Simulation summary

gaseous Ag(O2CH), name: (formato)silver by binary-encounter-Bethe (BEB) theory on Hartree-Fock orbitals with an ωB97M-V threshold (remark: not checked against measurements; Hartree-Fock's electronic state may differ from DFT's) → electron-impact ionization rate coefficient (Maxwellian electrons, kT = 2 eV) 2.2e-16 m³/s, electron-impact ionization rate coefficient (Maxwellian electrons, kT = 3 eV) 1.7e-15 m³/s, electron-impact ionization rate coefficient (Maxwellian electrons, kT = 5 eV) 1.1e-14 m³/s, electron-impact ionization rate coefficient (Maxwellian electrons, kT = 10 eV) 6.1e-14 m³/s